DFT results

SrAu6Ge (space group R-3m, no. 166); HISS; density of states within about 0.2 eV of the Fermi energy: 0.270 states/eV per atom
Ta3Ru (space group P4/mmm, no. 123); PET-OMat-S (machine-learned potential); mean atomic volume: 17.1 Å3/atom
Cr4AuGaC2(11-20) surface (space group P-6m2, no. 187), 7.1 Å film; DFT-PBEsol; mean nearest-neighbour distance: 2.083 angstrom; slab thickness between the outermost nuclei: 5.723 angstrom; closest atom–atom distance: 1.874 angstrom
Bi2SSeI2 (space group Pm), sheet, 3 layers; r2SCAN+D3(BJ); cleaving energy: 0.22 J m-2
Nb2CrMn(110) surface (space group Fm-3m, no. 225), 8.6 Å film; DFT-r2SCAN; density of states within about 0.2 eV of the Fermi energy: 0.708 states/eV per atom; spin polarization around the Fermi energy: -34.99 %; maximum spin magnetic moment on a single atom: 3.107 μ_B
SrIrCuO5 (space group C2/c, no. 15); DFT-r2SCAN; density of states within about 0.4 eV of the Fermi energy: 0.527 states/eV per atom; spin polarization around the Fermi energy: 9.04 %; maximum spin magnetic moment on a single atom: 0.549 μ_B
CuAlI4 (space group I-4); DFT-HSE06; lattice parameter along the a axis: 6.535 angstrom; lattice constant c: 11.33 angstrom
Pt2Cu2Al (space group R-3m, no. 166), neutral vacancy on the copper sublattice, 35-atom cell; DFT-HSE06; density of states within about 0.4 eV of the Fermi energy: 0.427 states/eV per atom
KIBr2(10-10) surface (space group R-3m, no. 166), 9.1 Å film; DFT-r2SCAN; ionization potential: 6.26 eV
KCrSeTe(11-20) surface (space group R3m, no. 160), 5.9 Å film; DFT-PBEsol; surface energy σ: 0.51 J m-2
Tl3BO3 (thallium(I) orthoborate) (space group P63/m, no. 176), neutral vacancy on the boron sublattice, 28-atom cell, from the pure elements; DFT-r2SCAN; E_form: 9.13 eV
Ba3FeRuO8 (space group R3m, no. 160); DFT-PBEsol (remark: doubtful: the average over energy may be far from the value at the Fermi level itself, and can even change the other way); density of states within about 0.4 eV of the Fermi energy: 0.508 states/eV per atom
Sr2Cu(010) surface (space group Pnma, no. 62), 8.6 Å film; DFT-HSE06 (remark: doubtful: it includes the strain energy of another functional's geometry); surface energy σ: 0.50 J m-2
ScOCl (scandium oxide chloride), 2D slab; DFT-PBEsol; ionization potential: 8.29 eV
InAlGa2P2Sb2 (space group P1, no. 1); PBEsol+D3(BJ) (remark: doubtful: it includes the strain energy of another functional's geometry); energy of mixing ΔE_mix (reference states: InGa3P2Sb2 and InAl3P2Sb2, both in space group C2): 0.850 meV atom⁻¹
MgCuInTe3 (space group Cm, no. 8); DFT-HSE06; computed widest band gap in the vicinity of the Fermi level: 1.369 eV; computed HOMO-LUMO gap: 1.369 eV
CaCuIn4 (space group P21/m, no. 11), neutral indium-on-copper antisite defect, 24-atom cell, from the pure elements; mBEEF (remark: doubtful: it includes the strain energy of another functional's geometry); E_form: 1.20 eV
BaSrIn4O8 (space group Pm, no. 6); GW (G₀W₀@HSE06); computed VBM–CBM gap: 4.04 eV
HfSn2S2Se4, neutral vacancy on the sulfur sublattice in a sheet, 27-atom cell; DFT-HSE06 (remark: doubtful); ionization potential: 6.18 eV
MgLa2Zn(110) surface (space group Fm-3m, no. 225), 10.7 Å film; DFT-PBEsol; work function Φ: 3.06 eV
CdZn6S7 (space group R3m), Bi substituting for Zn (site 2 of 6), 1 in 18; DFT (LDA) (remark: doubtful: it includes the strain energy of another functional's geometry); substitutional energy: 3.09 eV
Cs2GeCl5I (space group I4mm, no. 107); PET-OMat-S (machine-learned potential); enthalpy of formation: -1.48 eV atom⁻¹
SrAu2Al2(100) surface (space group I4/mmm, no. 139), 8.6 Å film; r2SCAN+SOC; computed VBM–CBM gap: 0.00 eV
LuO2 (space group C2/m, no. 12), calcium incorporated on the lutetium sublattice, 1 in 8; optB88-vdW (remark: doubtful: it includes the strain energy of another functional's geometry); substitutional energy: 3.11 eV